DFT results

r²SCAN with independent particles and G0W0's gap, at long wavelengths gives orthorhombic CaTiO3 (gap: G0W0, wavelength: 589, thickness: 500) a long-wave refractive index by independent particles of 2.20 and a long-wave birefringence by independent particles of 0.004. As measured, it has a refractive index of 2.34 (perovskite, mean index) and a size of the birefringence of 0.002 (perovskite, orthorhombic, single crystal, at 589 nm).
r²SCAN with independent particles and r²SCAN's gap, at long wavelengths predicts that Sc2(CN2)3 (space group C2/m) (gap: own, wavelength: 589, thickness: 500) has a long-wave refractive index by independent particles of 2.16 and a long-wave birefringence by independent particles of 0.895.
r²SCAN with independent particles and r²SCAN's gap, at long wavelengths predicts that LiBa2Fe2N3 (space group C2/c) (gap: own, wavelength: 589, thickness: 500) has a long-wave refractive index by independent particles of 3.20 and a long-wave birefringence by independent particles of 0.723.
r²SCAN+rVV10 with independent particles and HSE06's gap, at long wavelengths gives γ-InSe (space group R3m) (gap: HSE06, wavelength: 589, thickness: 500) a long-wave refractive index by independent particles of 2.75 and a long-wave birefringence by independent particles of 0.181.
r²SCAN with independent particles and r²SCAN's gap, at long wavelengths gives Rb2AlBiH2 (space group Imm2) (gap: own, wavelength: 589, thickness: 500) a long-wave refractive index by independent particles of 2.45 and a long-wave birefringence by independent particles of 0.516.
r²SCAN+rVV10 with independent particles and r²SCAN+rVV10's gap, at long wavelengths predicts that GaTeI (space group Pnnm) (gap: own, wavelength: 2000, thickness: 500) has a long-wave refractive index by independent particles of 2.73 and a long-wave birefringence by independent particles of 0.224.
r²SCAN+rVV10 with independent particles and r²SCAN+rVV10's gap, at long wavelengths gives CsCuZrSe3 (space group Cmcm) (gap: own, wavelength: 589, thickness: 500) a long-wave refractive index by independent particles of 3.06 and a long-wave birefringence by independent particles of 0.740.
r²SCAN+rVV10 with independent particles and HSE06's gap, at long wavelengths predicts that CsAsO2 (space group Cc) (gap: HSE06, wavelength: 589, thickness: 500) has a long-wave refractive index by independent particles of 1.81 and a long-wave birefringence by independent particles of 0.064.
r²SCAN with independent particles and r²SCAN+rVV10's gap, at long wavelengths gives CsHgTeF (space group Cmc21) (gap: own, wavelength: 589, thickness: 500) a long-wave refractive index by independent particles of 2.57 and a long-wave birefringence by independent particles of 0.877.
r²SCAN+rVV10 with independent particles and HSE06's gap, at long wavelengths gives HgCdS2 (space group Ibam) (gap: HSE06, wavelength: 589, thickness: 500) a long-wave refractive index by independent particles of 2.51 and a long-wave birefringence by independent particles of 0.410.
r²SCAN with independent particles and HSE06's gap, at long wavelengths predicts that Al3AsSeS2 (space group Pm) (gap: HSE06, wavelength: 589, thickness: 500) has a long-wave refractive index by independent particles of 2.38 and a long-wave birefringence by independent particles of 0.084.
r²SCAN with independent particles and G0W0's gap, at long wavelengths gives Hg8Sb3O4F15 (space group P-1) (gap: G0W0, wavelength: 589, thickness: 500) a long-wave refractive index by independent particles of 1.81 and a long-wave birefringence by independent particles of 0.236.